Calculated properties

At the r2SCAN-D4//ωB97X-D3(BJ) level, the gas-phase dissociation Ru(C2Me2)(CO)3 → Ru(CO)3 + MeC≡CMe (C2Me2: 2-butyne) (remark: not checked against measurements) shows a 0 K bond dissociation energy of 2.06 eV.
According to r2SCAN-D4//ωB97X-D3(BJ), gas-phase RhHCl fragmenting into RhH and atomic chlorine (remark: not checked against measurements) has a 0 K bond dissociation energy of 3.30 eV.
At the PBE0-D3(BJ)//ωB97X-D3(BJ) level, the gas-phase dissociation OsO2Cl2 → OsOCl2 + O (remark: not checked against measurements) shows a 0 K bond dissociation energy of 4.65 eV.
According to CCSD(T)//ωB97X-D3(BJ), vapor-phase CF3CF=CHF splitting into neutral CHFCFCF2 and F fragments (parent molecule: (Z)-1,2,3,3,3-pentafluoropropene) (remark: not checked against measurements) has a 0 K bond dissociation energy of 5.11 eV.
According to PBE0-D3(BJ)//ωB97X-D3(BJ), gas-phase HCN fragmenting into CN and atomic hydrogen (parent molecule: hydrogen cyanide) (remark: not checked against measurements) has a 0 K bond dissociation energy of 5.42 eV.
At the B2GP-PLYP-D3(BJ)//ωB97X-D3(BJ) level, gas-phase SF3Cl fragmenting into SF3 and atomic chlorine (remark: not checked against measurements) shows a 0 K bond dissociation energy of 2.24 eV.
According to r2SCAN-D4//ωB97X-D3(BJ), the gas-phase dissociation BH2(SiH3) → BH2 + SiH3 (remark: not checked against measurements) has a 0 K bond dissociation energy of 3.40 eV.
At the PBE0-D3(BJ)//ωB97X-D3(BJ) level, gas-phase BiF5 fragmenting into BiF4 and atomic fluorine (remark: not checked against measurements) shows a 0 K bond dissociation energy of 2.32 eV.
At the r2SCAN-D4//ωB97X-D3(BJ) level, the removal of OH from gaseous InH2(OH) to leave InH2 (remark: not checked against measurements) shows a 0 K bond dissociation energy of 3.81 eV.
According to PBE0-D3(BJ)//ωB97X-D3(BJ), the gas-phase dissociation Rh(allyl)2 → Rh(allyl) + allyl (remark: not checked against measurements) has a 0 K bond dissociation energy of 2.54 eV.
At the r2SCAN-D4//ωB97X-D3(BJ) level, the gas-phase dissociation TaMeCl4 → TaMeCl3 + Cl (remark: not checked against measurements) shows a 0 K bond dissociation energy of 3.97 eV.
According to PBE0-D3(BJ)//ωB97X-D3(BJ), the removal of OH from gaseous Os(OH)2 to leave Os(OH) (remark: not checked against measurements; a ground state's spin is unsure) has a 0 K bond dissociation energy of 4.27 eV.